Formula & Space group & System & Method & Remark & Result \\
\hline
amorphous InZnO_x (In/Zn = 1/3) & - & O atom (bonded to 4 In at 2.11 to 2.24 Å), defect-free, quenched sample 6 & r2SCAN & such values missed their lab check; a learned potential made the glass & oxygen-17 quadrupolar coupling C_Q 2.22 MHz; EFG asymmetry parameter η 0.40 \\
RuSi (ruthenium silicide) & Pm-3m & in shear on (123) along [-1-11], other stresses relaxed & r2SCAN & past the first instability in r2SCAN & strain perpendicular to the slip plane at a shear strain of 17.5% 1.0 %; strain perpendicular to the slip plane at a shear strain of 21% 1.9 %; strain perpendicular to the slip plane at a shear strain of 24.5% 2.7 % \\
α-cristobalite SiO2(101) terminated by 4.9 non-geminal single silanol groups per nm² & - & reaction O-H* + Cr(acac)3 → O-Cr(acac)2* + Hacac (first ligand exchange), 1.63 nm² cell & r2SCAN+rVV10 & the saddle may be that of another motion & ΔZPE‡ (transition state minus adsorbed state) -0.02 eV \\
2H-AlN & - & Mg–Be defect pair (MgAl–BeAl), charge -1, spin 1/2, about Cs symmetry, nucleus: N with 1 Be at 1.83 Å, 2 Al at 1.90 Å and 1 Mg at 2.20 Å, with the most spin & PBEsol on HSE06 geometries & - & isotropic hyperfine parameter A_iso of ¹⁴N 13.1 MHz; ¹⁴N dipolar HFCC A_dip (A∥ = A_iso + 2A_dip) 22.9 MHz; ¹⁴N NQCC 3.81 MHz; spin-up minus spin-down electron count in the atom's Voronoi cell 0.494 electrons \\
amorphous In-Ga-Zn oxide (In:Ga:Zn = 4:2:3) & - & O atom (neighbours Zn at 1.91 Å (which has 4 O), Zn at 1.94 Å (4 O), In at 2.01 Å (5 O); 3.25 Å from the defect) at an O vacancy (charge +2; the missing O was bonded to 1 In, 1 Ga and 1 Zn; nearest metals Zn at 2.2 Å, In at 2.2 Å, Ga at 2.3 Å, Zn at 3.3 Å and In at 3.4 Å) & r2SCAN with a full core hole & such values missed their lab check; a learned potential made the glass & O K-edge XANES onset shift (same atom, with defect minus without) -1.61 eV; defect-induced shift of the same atom's O K-edge absorption centroid 0.00 eV \\
1L MoS2 covered by amorphous SiO2 & - & S vacancy with added 2 F (charge +2; 1.2 Å into the monolayer MoS2 from the interface; nearest its centre are F at 1.3 Å, Mo at 2.2 Å and S at 2.2 Å) in a stack & PBEsol on HSE06+D3(BJ) geometries & atoms' shifts narrowly missed their lab check; one small model of the interface & defect-induced chemical shift of the molybdenum 3d binding energy (initial state, one atom, higher-valued of 2 environments at 3.4 Å from the defect centre) 1.25 eV; defect-induced O 1s core-level binding-energy shift without final-state effects, for an individual atom 3.4 Å from the defect centre 0.39 eV; defect-induced S 2p core-level binding-energy shift without final-state effects, for an individual atom 3.6 Å from the defect centre 1.12 eV; defect-induced S 2p XPS binding energy shift in the initial-state approximation, averaged over 2 atoms located 3.8 Å from the center of the defect 0.88 eV; defect-induced O 1s core-level binding-energy shift without final-state effects, for an individual atom 4.2 Å from the defect centre 0.42 eV; defect-induced S 2p core-level binding-energy shift without final-state effects, for an individual atom 4.2 Å from the defect centre 0.84 eV \\
α-PdCl2 (110) & - & top Pd atom (originally bonded to 4 Cl) carrying 2 acac (the surface has 2 Cl fewer), 1.55 nm² cell & r2SCAN+rVV10 & a state may be metastable & QTAIM charge of the Pd atom 0.97 e; total ligand charge by Bader partitioning -0.63 e; outward shift of the Pd atom 1.52 Å; length of the shortest bond between Pd and a surface atom 2.31 Å; residual coordination number of the Pd atom to the surface 1 \\
rearranged form of amorphous Si3N4 with NH2 and NH & - & one impact of a neutral 5 eV Cl atom, incident along the normal, on a line that passes 1.12 Å from N 4.2 Å below the top and 0.41 Å from Si 5.2 Å below the top, slab at 0 K & r2SCAN molecular dynamics & one trajectory, not a mean; a learned potential made the glass & Cl projectile depth at deepest penetration (from the topmost host atom, positive downward) 3.35 Å; r_min(projectile–H) over the trajectory 1.93 Å; r_min(projectile–N) over the trajectory 2.12 Å; r_min(projectile–Si) over the trajectory 2.13 Å; peak recoil kinetic energy of any single Si atom in the slab 0.10 eV; peak recoil kinetic energy of any single N atom in the slab 0.32 eV \\